Computed values

r2SCAN run on Ni9Fe2Si (P4/mmm) finished: net spin moment = 0.95 μB per atom
r2SCAN run on V3Se4 (P-1), +0.75% uniaxial strain along [100] finished: net spin moment = 0.00 μB per atom
r2SCAN run on CrNi2Al (Fm-3m) finished: net spin moment = 1.07 μB per atom
vdW-DF2 run on KNp2Te6 (Immm), +3% biaxial strain in the (001) plane, other dimensions held (remark: doubtful: the k-mesh, or the interpolation on it, may be too coarse) finished: net spin moment = 0.72 μB per atom
LAK run on L12 PtFe3, -0.5% biaxial strain parallel to (111) finished: net spin moment = 2.36 μB per atom [observed: unstrained PtFe3 (Cu3Au (L1_2) type, ordered, Pm-3m): saturation moment per atom = 2.2 μB (extrapolated to 0 K, magnetization)]
r2SCAN run on Sc2FeTl4Sn2 (I4/mmm) finished: net spin moment = 0.24 μB per atom
TPSS run on AlPtCoMn (F-43m), (110)-plane biaxial strain: +1%, cell clamped out of plane finished: net spin moment = 1.25 μB per atom
HSE06 run on weberite-type NbGd3O7 (C2221), P = 10 GPa finished: net spin moment = 1.91 μB per atom
PBEsol run on Ti2Ta (Fd-3m) finished: net spin moment = 0.50 μB per atom
HSE06 run on PtEu2 (Fm-3m) finished: net spin moment = 4.71 μB per atom
optB88-vdW run on V2Se3Te (R3m), at the lattice parameters of Mo2Se3Te finished: net spin moment = 0.31 μB per atom
r2SCAN run on Co2Ag3Ir3 (Amm2) finished: net spin moment = 0.81 μB per atom
HISS run on CrAl (Fd-3m), -1.5% biaxial strain in the (110) plane finished: net spin moment = 0.00 μB per atom
SCAN+rVV10 run on Sn2Co4Mo3 (P-3m1), shear strain of +3.38% between the [1-100] and [0001] directions finished: net spin moment = 0.75 μB per atom
AM05 run on Fe2Te3 (R-3) finished: net spin moment = 0.45 μB per atom
PBE0 run on EuHCl (P4/nmm), +1% [110] uniaxial strain, lateral dimensions fixed finished: net spin moment = 2.33 μB per atom